Within ωB97M-V//ωB97X-D3(BJ), the gas-phase electron–TiOI2 collision process yielding the TiI2⁺ fragment ion, a neutral O atom and 2 free electrons (remark: not checked against measurements; unsure, as CCSD(T) disagrees) is found to have a thermochemical threshold at 0 K of 14.19 eV.